Calculated properties

With LDA, we obtain for V2MoC2 [Cmc21] (remark: doubtful: it includes the strain energy of another functional's geometry) an energy of formation of -0.43 eV per atom. With HSE, we obtain for trigonal MnTiSb$_2$ [P$\bar{3}$m1, No. 164] (same cell size and shape as MnHfSb$_2$) a bulk modulus of 47 GPa.